According to r²SCAN+SOC, IrSnTe4 (#12) (+1.5% axial strain in the [001] direction) has a density of states within about 0.2 eV of the Fermi level of 0.390 states/eV per atom. According to PBEsol+SOC, A15 V3Au (#223) (remark: doubtful: the average over energy may be far from the value at the Fermi level itself, and can even change the other way) has a density of states within about 0.2 eV of the Fermi level of 1.788 states/eV per atom. According to LDA, cubic perovskite BaMoO3 (Pm-3m) has a density of states within about 0.2 eV of the Fermi level of 0.381 states/eV per atom. According to r2SCAN, Mo2Zn (#164) has a density of states within about 0.2 eV of the Fermi level of 0.339 states/eV per atom, a mean Fermi velocity of 6.142 10⁵ m/s, a Drude plasma energy (mean over directions) of 5.054 eV, a Drude plasma energy (in the basal plane) of 5.335 eV, a Drude plasma energy (along c) of 4.439 eV and a resistivity times mean free path, ρλ (mean over directions) of 13.53 10⁻¹⁶ Ω m². According to r²SCAN+rVV10, TaNb2VC4 (#156) has a density of states within about 0.2 eV of the Fermi level of 0.627 states/eV per atom. According to r2SCAN, ScRuNiGa (#216) (same cell size and shape as ScRuNiAl) has a density of states within about 0.2 eV of the Fermi level of 0.253 states/eV per atom, a mean Fermi velocity of 3.922 10⁵ m/s and a largest spin moment on one atom of 0.000 μB. At the HISS level, Ti3WRu2 (#123) shows a density of states within about 0.2 eV of the Fermi level of 0.427 states/eV per atom. At the r²SCAN+SOC level, RuAgZnSn (#216) shows a density of states within about 0.2 eV of the Fermi level of 0.535 states/eV per atom and a mean Fermi velocity of 6.066 10⁵ m/s. At the HSE06 level, ZrRuRh2B (#123) shows a density of states within about 0.2 eV of the Fermi level of 0.459 states/eV per atom. According to HISS, MoCu (#194) has a density of states within about 0.2 eV of the Fermi level of 0.700 states/eV per atom and a mean Fermi velocity of 3.783 10⁵ m/s. At the LDA level, HfTaIr4Zn2 (#123) shows a density of states within about 0.2 eV of the Fermi level of 0.270 states/eV per atom. According to PBEsol+SOC, Au6SnSb (Fm-3m) has a density of states within about 0.2 eV of the Fermi level of 0.354 states/eV per atom. At the HSE06 level, ScHfAu2 (Fm-3m) shows a density of states within about 0.2 eV of the Fermi level of 0.628 states/eV per atom and a mean Fermi velocity of 5.260 10⁵ m/s. According to r²SCAN+SOC, Nb4Mo3Pt (Pmmm) (+4.5% biaxial strain in the (001) plane) has a density of states within about 0.2 eV of the Fermi level of 0.671 states/eV per atom, an energy relative to the unstrained cell of 59.41 meV/atom and a mean in-plane stress, positive in tension of 11.86 GPa. In the lab, Mn4N (Pm-3m) at ambient pressure shows an ordered moment of 3.9 μB (for Mn, corner site, neutron diffraction). According to HSE03, antiperovskite Mn4N (Pm-3m) (at 6 GPa) has a density of states within about 0.2 eV of the Fermi level of 0.630 states/eV per atom, a spin polarisation near the Fermi level of -83.74 % and a largest spin moment on one atom of 4.171 μB. At the LAK level, Ti4AuZn (#123) shows a density of states within about 0.2 eV of the Fermi level of 0.575 states/eV per atom.